Computed values

zircon-type hafnium silicate, pair made of F at the O position and La at the Hf position, charge state 0 by DFT (r2SCAN) (remark: such values missed their lab check) -> initial-state O 1s binding-energy shift from the perfect crystal (one atom 2.3 Å from the defect's centre) -0.16 eV, initial-state O 1s binding-energy shift from the perfect crystal (mean over 2 atoms 2.5 Å from the defect's centre) -0.32 eV, initial-state O 1s binding-energy shift from the perfect crystal (mean over 2 atoms 2.6 Å from the defect's centre) -0.49 eV, initial-state Si 2p binding-energy shift from the perfect crystal (one atom 2.8 Å from the defect's centre) 0.84 eV, initial-state O 1s binding-energy shift from the perfect crystal (mean over 2 atoms 3.3 Å from the defect's centre) 0.21 eV, initial-state O 1s binding-energy shift from the perfect crystal (one atom 3.4 Å from the defect's centre, the lower in value of 2 sorts there) -0.40 eV
α-quartz silica, pair made of Ga at the Si position and an interstitial Cu atom, charge state 0 by DFT (r2SCAN) (remark: such values missed their lab check) -> initial-state O 1s binding-energy shift from the perfect crystal (mean over 2 atoms 1.4 Å from the defect's centre) -0.12 eV, initial-state O 1s binding-energy shift from the perfect crystal (one atom 2.7 Å from the defect's centre) -0.84 eV, initial-state Si 2p binding-energy shift from the perfect crystal (one atom 2.7 Å from the defect's centre) -0.19 eV, initial-state Si 2p binding-energy shift from the perfect crystal (one atom 2.8 Å from the defect's centre) -0.20 eV, initial-state O 1s binding-energy shift from the perfect crystal (one atom 2.9 Å from the defect's centre) -0.81 eV, initial-state O 1s binding-energy shift from the perfect crystal (one atom 3.3 Å from the defect's centre) 1.19 eV
m-hafnium oxide, pair made of Zr at the Hf position and an interstitial Cu atom, charge state +3 by DFT (r2SCAN) (remark: such values missed their lab check) -> initial-state O 1s binding-energy shift from the perfect crystal (one atom 0.9 Å from the defect's centre) 1.98 eV, initial-state O 1s binding-energy shift from the perfect crystal (one atom 2.1 Å from the defect's centre) 0.59 eV, initial-state O 1s binding-energy shift from the perfect crystal (one atom 2.2 Å from the defect's centre) 2.04 eV, initial-state O 1s binding-energy shift from the perfect crystal (one atom 2.3 Å from the defect's centre) 0.74 eV, initial-state O 1s binding-energy shift from the perfect crystal (one atom 2.4 Å from the defect's centre) 0.68 eV, initial-state O 1s binding-energy shift from the perfect crystal (one atom 3.0 Å from the defect's centre) 2.02 eV
corundum (alumina), pair made of C at the O position and Zr at the Al position, charge state -1 by DFT (r2SCAN) (remark: such values missed their lab check) -> initial-state O 1s binding-energy shift from the perfect crystal (one atom 3.2 Å from the defect's centre) -0.47 eV, initial-state O 1s binding-energy shift from the perfect crystal (one atom 3.3 Å from the defect's centre) -0.67 eV, initial-state O 1s binding-energy shift from the perfect crystal (one atom 3.6 Å from the defect's centre) -0.37 eV, initial-state O 1s binding-energy shift from the perfect crystal (one atom 3.8 Å from the defect's centre) -0.68 eV
zircon (ZrSiO4), pair made of F at the O position and an O monovacancy, charge state +3 by DFT (r2SCAN) (remark: such values missed their lab check) -> initial-state O 1s binding-energy shift from the perfect crystal (one atom 1.7 Å from the defect's centre, the lower in value of 2 sorts there) 1.23 eV, initial-state O 1s binding-energy shift from the perfect crystal (one atom 1.7 Å from the defect's centre, the higher in value of 2 sorts there) 1.41 eV, initial-state Si 2p binding-energy shift from the perfect crystal (one atom 1.8 Å from the defect's centre) 1.99 eV, initial-state O 1s binding-energy shift from the perfect crystal (one atom 3.1 Å from the defect's centre) 2.67 eV, initial-state O 1s binding-energy shift from the perfect crystal (one atom 3.2 Å from the defect's centre, the lower in value of 2 sorts there) 0.80 eV, initial-state O 1s binding-energy shift from the perfect crystal (one atom 3.2 Å from the defect's centre, the higher in value of 2 sorts there) 2.56 eV
zinc oxide, pair made of Cu at the Zn position and an interstitial Li atom, charge state 0 by DFT (r2SCAN) (remark: such values missed their lab check) -> initial-state O 1s binding-energy shift from the perfect crystal (one atom 1.8 Å from the defect's centre) 0.33 eV, initial-state O 1s binding-energy shift from the perfect crystal (mean over 2 atoms 2.1 Å from the defect's centre) -0.56 eV, initial-state O 1s binding-energy shift from the perfect crystal (one atom 2.6 Å from the defect's centre) 0.07 eV, initial-state O 1s binding-energy shift from the perfect crystal (one atom 3.0 Å from the defect's centre) 0.15 eV, initial-state O 1s binding-energy shift from the perfect crystal (mean over 2 atoms 3.8 Å from the defect's centre) 0.07 eV
rhombohedral lanthanum aluminate, pair made of Mg at the Al position and an interstitial H atom, charge state 0 by DFT (r2SCAN) (remark: such values missed their lab check) -> initial-state O 1s binding-energy shift from the perfect crystal (one atom 1.3 Å from the defect's centre) 1.61 eV, initial-state O 1s binding-energy shift from the perfect crystal (one atom 1.6 Å from the defect's centre) -0.02 eV, initial-state O 1s binding-energy shift from the perfect crystal (one atom 2.1 Å from the defect's centre) -0.37 eV, initial-state O 1s binding-energy shift from the perfect crystal (one atom 2.2 Å from the defect's centre) -0.34 eV, initial-state O 1s binding-energy shift from the perfect crystal (one atom 2.5 Å from the defect's centre) -0.34 eV, initial-state O 1s binding-energy shift from the perfect crystal (one atom 2.7 Å from the defect's centre) -0.29 eV
cuprous oxide (space group Pn-3m, no. 224), pair made of Mg at the Cu position and an O monovacancy, charge state -1 by DFT (r2SCAN) (remark: such values missed their lab check) -> initial-state O 1s binding-energy shift from the perfect crystal (one atom 1.2 Å from the defect's centre) -2.73 eV, initial-state O 1s binding-energy shift from the perfect crystal (one atom 2.4 Å from the defect's centre) -0.97 eV, initial-state O 1s binding-energy shift from the perfect crystal (one atom 2.8 Å from the defect's centre) -0.80 eV, initial-state O 1s binding-energy shift from the perfect crystal (one atom 3.5 Å from the defect's centre) -1.13 eV, initial-state O 1s binding-energy shift from the perfect crystal (one atom 3.9 Å from the defect's centre) -0.84 eV
magnesium oxide, Ag at the Mg position, charge state -1 by DFT (r2SCAN) (remark: such values missed their lab check) -> initial-state O 1s binding-energy shift from the perfect crystal (mean over 6 atoms 2.3 Å from the defect's centre) -0.71 eV
ordered Hf0.5Zr0.5O2 (space group Pc, no. 7), pair made of Sr at the Hf position and Ta at the Hf position, defect with net charge -1 in the polar orthorhombic polymorph, (001) planes occupied alternately by hafnium and zirconium by DFT (r2SCAN) (remark: such values missed their lab check) -> initial-state O 1s binding-energy shift from the perfect crystal (mean over 2 atoms 3.2 Å from the defect's centre, the lower in value of 2 sorts there) -0.53 eV, initial-state O 1s binding-energy shift from the perfect crystal (one atom 3.2 Å from the defect's centre, the higher in value of 2 sorts there) 0.06 eV, initial-state O 1s binding-energy shift from the perfect crystal (one atom 3.7 Å from the defect's centre) 0.32 eV, initial-state O 1s binding-energy shift from the perfect crystal (one atom 3.8 Å from the defect's centre) -0.08 eV, initial-state O 1s binding-energy shift from the perfect crystal (one atom 3.9 Å from the defect's centre) 0.05 eV, initial-state O 1s binding-energy shift from the perfect crystal (one atom 4.0 Å from the defect's centre) -0.57 eV
A-lanthanum oxide, pair made of F at the O position and Zr at the La position, charge state +2, at the O site with 6 La neighbors at 2.73 Å by DFT (r2SCAN) (remark: such values missed their lab check) -> initial-state O 1s binding-energy shift from the perfect crystal (one atom 2.0 Å from the defect's centre) 0.63 eV, initial-state O 1s binding-energy shift from the perfect crystal (one atom 2.1 Å from the defect's centre) 0.58 eV, initial-state O 1s binding-energy shift from the perfect crystal (one atom 2.5 Å from the defect's centre) 0.45 eV, initial-state O 1s binding-energy shift from the perfect crystal (one atom 3.3 Å from the defect's centre, the lower in value of 2 sorts there) 0.17 eV, initial-state O 1s binding-energy shift from the perfect crystal (one atom 3.3 Å from the defect's centre, the higher in value of 2 sorts there) 0.58 eV, initial-state O 1s binding-energy shift from the perfect crystal (one atom 3.5 Å from the defect's centre) 0.57 eV